Compound & Space group & Case & Method & Result \\
\hline
trigonal SrSbBiO$_{6}$ & #149 & uniaxial strain ε = +1.5% along [11$\bar{2}$0] & DFT-PBEsol & cell volume per atom 15.3 Å^3/atom \\
A15 Zr$_{3}$Sn & - & - & DFT-HSE06 & mean density of states in a window of roughly ±0.2 eV centred on E$_{F}$ 1.162 states/eV per atom \\